When Zn on the Sn site in YRh₂Sn (P4/mmm, No. 123) (sublattice concentration 1/8) is calculated with MACE-MPA-0 (machine-learned potential), the substitution energy E_sub is 0.28 eV.
When Fe on the Ni site in MgNiSi₃ (C2/m, No. 12) (sublattice concentration 1/10) is calculated with rMS-RPBEl (remark: doubtful: it includes the strain energy of another functional's geometry), the substitution energy E_sub is 0.42 eV.